Relaxed structures from a DFT study of these cases:
- the B step (close-packed, with a triangular microfacet) on the (111) surface of Co (Fm-3m); unreconstructed, one layer high, from the vicinal (331) surface with terraces 5.0 Å wide
- the (331) surface of Co (Fm-3m); unreconstructed, vicinal to (111)

They can include metastable forms, forms that only their symmetry keeps from distorting, and reference structures, such as a clean host or a free molecule. Many lattices were held, and may come from another functional.

A slab (21 Co atoms, net moment 34.6 μB), relaxed in PBEsol:
21
Lattice="2.4482 0 0 1.2241 5.3358 0 0 0 27.9" pbc="T T F"
Co 2.448 1.724 6.115
Co 1.224 3.663 6.833
Co 1.224 0.284 7.554
Co 2.448 2.266 8.374
Co 1.224 4.227 9.177
Co 1.224 0.848 9.968
Co 2.448 2.817 10.777
Co 1.224 4.787 11.564
Co 1.224 1.409 12.361
Co 2.448 3.37 13.152
Co 0 0 13.95
Co 1.224 1.966 14.748
Co 2.448 3.927 15.539
Co 2.448 0.549 16.336
Co 1.224 2.519 17.123
Co 2.448 4.487 17.932
Co 2.448 1.109 18.723
Co 1.224 3.069 19.526
Co 2.448 5.052 20.346
Co 2.448 1.673 21.067
Co 1.224 3.612 21.785

A slab (15 Co atoms, net moment 24.8 μB), relaxed in PBEsol:
15
Lattice="2.4482 0 0 1.2241 5.3358 0 0 0 23.1" pbc="T T F"
Co 2.448 2.264 6.11
Co 1.224 4.202 6.824
Co 1.224 0.826 7.544
Co 2.448 2.81 8.368
Co 1.224 4.778 9.166
Co 1.224 1.397 9.96
Co 2.448 3.369 10.763
Co 0 0 11.55
Co 1.224 1.966 12.337
Co 2.448 3.939 13.14
Co 2.448 0.558 13.934
Co 1.224 2.526 14.732
Co 2.448 4.51 15.556
Co 2.448 1.133 16.276
Co 1.224 3.072 16.99
